a-Sn0.38Zn0.34Ga0.28O1.52 by r2SCAN+rVV10 (remark: a learned potential made the glass; this method failed its lab check; its conductivities tend to be low) => AF thermal conductivity at 300 K 0.830 W m⁻¹ K⁻¹, thermal diffusivity (300 K) 0.318 mm²/s